Within r2SCAN, Ca4Sb2O9 in P-3c1 is found to have a G of 56 GPa and a Young's modulus of elasticity of 146 GPa. Within r2SCAN+rVV10, monoclinic potassium digermanate in #9 is found to have a G of 24 GPa and a Young's modulus of elasticity of 59 GPa.